Q: What does r2SCAN+rVV10 give for Sc5 Te2 (Cmcm, no. 63) (face: (0 1 0), rich: Sc)?
A: The E_surf of the energetically preferred (010) termination in the Sc-rich limit is 0.56 J/m^2 and the work function of the most stable (010) termination in the Sc-rich limit is 3.71 eV.